Simulation summary

Cu5Sn (space group F-43m)
functional: r2SCAN meta-GGA
closest Cu–Cu contact distance: 2.41 Å
first-neighbor distance r(Cu–Sn): 2.84 Å

monoclinic Ra₂HIO₆ (space group Cm)
functional: r2SCAN + SOC
spin splitting of the valence band: 0.00 meV
spin-splitting energy ΔE (CB): 1 meV
spin-splitting coefficient α for conduction electrons: 0.06 eV Å